Simulation summary

* AlTa3(PO4)6 [R3]: DFT-r2SCAN electron DOS mass mde 6.1 m0, conduction-band effective DOS at 300 K 3.7e+20 cm⁻³, spacing of the two lowest CBs 0.00 eV, mh 8.6 m0, m*_DOS,h 6.3 m0, hole effective density of states (Nv) at 300 K 4e+20 cm⁻³
* K2PdI2Br2 [Pmm2]: r2SCAN+rVV10 electron DOS mass mde 0.97 m0, conduction-band effective DOS at 300 K 2.4e+19 cm⁻³, spacing of the two lowest CBs 4.26 eV, mh 1.8 m0, m*_DOS,h 3.0 m0, hole effective density of states (Nv) at 300 K 1.3e+20 cm⁻³
* Sn2GeTe3 [Pm]: r2SCAN+rVV10 electron DOS mass mde 0.20 m0, conduction-band effective DOS at 300 K 2.3e+18 cm⁻³, spacing of the two lowest CBs 0.11 eV, mh 0.095 m0, m*_DOS,h 0.10 m0, hole effective density of states (Nv) at 300 K 7.9e+17 cm⁻³
* NaLiCuH3 [P21/m]: DFT-r2SCAN electron DOS mass mde 1.0 m0, conduction-band effective DOS at 300 K 2.7e+19 cm⁻³, spacing of the two lowest CBs 0.90 eV, mh 1.1 m0, m*_DOS,h 3.5 m0, hole effective density of states (Nv) at 300 K 1.6e+20 cm⁻³
* Ca2MnS3 [Pnma]: DFT-r2SCAN electron DOS mass mde 0.78 m0, conduction-band effective DOS at 300 K 1.7e+19 cm⁻³, CB1–CB2 separation within the CBM spin channel 0.03 eV, mh 7.4 m0, m*_DOS,h 8.6 m0, hole effective density of states (Nv) at 300 K 6.3e+20 cm⁻³
* CoW3(PO4)6 [R3]: r2SCAN+U electron DOS mass mde 4.9 m0, conduction-band effective DOS at 300 K 2.7e+20 cm⁻³, CB1–CB2 separation within the CBM spin channel 0.00 eV, energy of the opposite-spin conduction band minimum above the CBM 0.19 eV, mh 13 m0, m*_DOS,h 4.5 m0
* La2UPuN6 [P21/c]: DFT-r2SCAN electron DOS mass mde 2.6 m0, conduction-band effective DOS at 300 K 1e+20 cm⁻³, CB1–CB2 separation within the CBM spin channel 0.05 eV, energy of the opposite-spin conduction band minimum above the CBM 0.56 eV, mh 4.0 m0, m*_DOS,h 3.9 m0
* Fe2VO3(PO4) [Cm]: r2SCAN+U electron DOS mass mde 4.9 m0, conduction-band effective DOS at 300 K 2.7e+20 cm⁻³, CB1–CB2 separation within the CBM spin channel 0.25 eV, energy of the opposite-spin conduction band minimum above the CBM 0.21 eV, mh 6.2 m0, m*_DOS,h 4.4 m0
* C15H13N3O3 [P-1]: r2SCAN+rVV10 electron DOS mass mde 21 m0, conduction-band effective DOS at 300 K 2.4e+21 cm⁻³, spacing of the two lowest CBs 0.10 eV, mh 9.9 m0, m*_DOS,h 10 m0, hole effective density of states (Nv) at 300 K 7.9e+20 cm⁻³
* Ba2N2S [C2/c]: r2SCAN+rVV10 electron DOS mass mde 0.97 m0, conduction-band effective DOS at 300 K 2.4e+19 cm⁻³, CB1–CB2 separation within the CBM spin channel 0.06 eV, mh 2.7 m0, m*_DOS,h 4.8 m0, hole effective density of states (Nv) at 300 K 2.6e+20 cm⁻³
* FePS [P21/c]: DFT-r2SCAN electron DOS mass mde 2.3 m0, conduction-band effective DOS at 300 K 8.5e+19 cm⁻³, spacing of the two lowest CBs 0.41 eV, mh 1.9 m0, m*_DOS,h 4.7 m0, hole effective density of states (Nv) at 300 K 2.6e+20 cm⁻³
* argyrodite-type Ag7AsS6: DFT-r2SCAN electron DOS mass mde 0.28 m0, conduction-band effective DOS at 300 K 3.7e+18 cm⁻³, spacing of the two lowest CBs 0.60 eV, mh 4.3 m0, m*_DOS,h 7.9 m0, hole effective density of states (Nv) at 300 K 5.6e+20 cm⁻³